formula, system, functional, remark, result
gas-phase reaction Al(dmap)Cl2 → Al(CH3)Cl2 + CH3N(CH3)CH2CHO, dmap: 1-dimethylamino-2-propoxide, PBE0-D3(BJ), not checked against measurements, reaction enthalpy at 298 K 300.9 kJ/mol; reaction entropy at 298 K and 1 bar 223 J/(mol K)
O at the Σ19 (331)[1-10] symmetric tilt grain boundary in fcc Cu, "interstitial, 0.9 solute atoms per nm²", LAK + Landauer transport, the same calculation in r2SCAN missed its lab check on pure metals' clean boundaries; may not be converged, specific resistance added to the clean boundary's 0.108 fΩ m²; specific resistance 0.372 fΩ m²; mean electron reflection probability 30.0 %; Landauer conductance per area 0.8072 ×10¹⁵ S/m²